With RPBE on r2SCAN+rVV10 geometries, we obtain for the Mo/o-Hf0.5Zr0.5O2/Mo stack in short circuit ((001)-oriented Pca2_1 film, (110)-oriented metal) (8 cation planes thick, ordered alloy, bcc Mo strained to fit the film, single domain, polarization counted from cubic fluorite, with Si in place of all the outermost cations at its top interface, polarized toward the top interface) (remark: the same calculation in HSE06 missed its lab check; an interface reacted) an electron barrier (interface that the polarization points away from) of 1.35 eV, an electron barrier (interface that the polarization points toward) of 0.74 eV, a hole barrier (interface that the polarization points away from) of 2.78 eV and a hole barrier (interface that the polarization points toward) of 3.39 eV.
With HSE06 band edges on the r2SCAN+rVV10 line-up, we obtain for a shorted capacitor of tetragonal (P4mm) BaTiO3 (001) between RuO2-ended SrRuO3(001) electrodes (17 cation planes thick, ending in BaO, at -2% biaxial strain, cubic perovskite SrRuO3 strained to fit the film, abrupt single-domain model) (remark: this method missed its lab check; sensitive to spin; carriers spilled into the film in r2SCAN+rVV10, so barriers and fields reflect a pinned band edge, not the interface) an electron barrier (interface that the polarization points away from) of 1.71 eV, an electron barrier (interface that the polarization points toward) of 0.40 eV, a hole barrier (interface that the polarization points away from) of 1.67 eV and a hole barrier (interface that the polarization points toward) of 2.98 eV.
Calculations on a shorted capacitor of polar (Pca21) Hf0.5Zr0.5O2 (001) between Ti-ended TiB2(0001) electrodes (8 cation planes thick, ordered alloy, AlB2-type TiB2 strained to fit the film, abrupt single-domain model, polarization counted from cubic fluorite) with LDA on r2SCAN+rVV10 geometries (remark: the same calculation in HSE06 missed its lab check; a band edge is near the Fermi level in r2SCAN+rVV10, so carriers may spill into the film) yield an electron barrier (interface that the polarization points away from) of 0.64 eV, an electron barrier (interface that the polarization points toward) of 0.21 eV, a hole barrier (interface that the polarization points away from) of 3.33 eV and a hole barrier (interface that the polarization points toward) of 3.76 eV.
Calculations on a shorted capacitor of wurtzite Al0.67Sc0.33N (0001) between Al(111) electrodes (8 cation planes thick, ordered alloy with zigzag chains of the rarer cation, fcc Al strained to fit the film, abrupt single-domain model, with 1 N removed and 1 O added for each outermost cation at its top interface, polarized toward the top interface) with r2SCAN+rVV10 (remark: the same calculation in HSE06 missed its lab check; an electrode reconstructed; carriers spilled into the film in r2SCAN+rVV10, so barriers and fields reflect a pinned band edge, not the interface) yield an electron barrier (interface that the polarization points away from) of 0.70 eV, an electron barrier (interface that the polarization points toward) of -0.47 eV, a hole barrier (interface that the polarization points away from) of 2.30 eV and a hole barrier (interface that the polarization points toward) of 3.48 eV.
With spin-polarized r2SCAN+rVV10 on geometries relaxed without spin, we obtain for a wurtzite Al0.67Sc0.33N(0001) capacitor with short-circuited Pt(111) electrodes (8 cation planes thick, ordered alloy with zigzag chains of the rarer cation, fcc Pt strained to fit the film, abrupt single-domain model, with 1/3 H added for each outermost cation at its top interface, polarized away from the top interface) (remark: the same calculation in HSE06 missed its lab check) an electron barrier (interface that the polarization points away from) of 2.00 eV, an electron barrier (interface that the polarization points toward) of 2.17 eV, a hole barrier (interface that the polarization points away from) of 1.35 eV and a hole barrier (interface that the polarization points toward) of 1.18 eV.
With PBEsol with a finer k-mesh on r2SCAN+rVV10 geometries, we obtain for (001)-oriented polar orthorhombic HfO2 (space group Pca2_1) between short-circuited oxygen-terminated IrO2(100) electrodes (8 cation planes thick, rutile IrO2 strained to fit the film, abrupt single-domain model, polarization counted from cubic fluorite) (remark: the same calculation in HSE06 missed its lab check; the electrode is strained by up to 5.1%; the film became distorted at an interface) an electron barrier (interface that the polarization points away from) of 3.43 eV, an electron barrier (interface that the polarization points toward) of 1.65 eV, a hole barrier (interface that the polarization points away from) of 0.93 eV and a hole barrier (interface that the polarization points toward) of 2.70 eV.
With TASK on r2SCAN+rVV10 geometries, we obtain for a tetragonal BaTiO3(001) thin film (space group P4mm) with platinum (001) top and bottom electrodes shorted together (single-domain TiO2-terminated slab at -3% biaxial misfit strain, 17 cation layers thick, fcc Pt constrained to the slab's in-plane lattice, abrupt contacts) (remark: the same calculation in HSE06 missed its lab check; a band edge is near the Fermi level in r2SCAN+rVV10, so carriers may spill into the film) an electron barrier (interface that the polarization points away from) of 0.80 eV, an electron barrier (interface that the polarization points toward) of 0.12 eV, a hole barrier (interface that the polarization points away from) of 1.90 eV and a hole barrier (interface that the polarization points toward) of 2.58 eV.
Calculations on the W/o-Hf0.5Zr0.5O2/W stack in short circuit ((001)-oriented Pca2_1 film, (110)-oriented metal) (abrupt-interface single-domain slab with 8 cation planes, ordered cation arrangement, film lattice imposed in plane on bcc W, zero of polarization at cubic fluorite, 1/6 O inserted at the top interface per topmost cation, P toward the bottom electrode) with HSE06 band edges on the r2SCAN+rVV10 line-up (remark: this method missed its lab check) yield an electron barrier (interface that the polarization points away from) of 2.04 eV, an electron barrier (interface that the polarization points toward) of 2.31 eV, a hole barrier (interface that the polarization points away from) of 3.73 eV and a hole barrier (interface that the polarization points toward) of 3.45 eV.